Computed values

According to HISS, a neutral Se-on-S antisite (site 2 of 2) in a sheet of Pt3TeS4Se (36-atom cell) (remark: doubtful) has an ionization energy of 6.16 eV.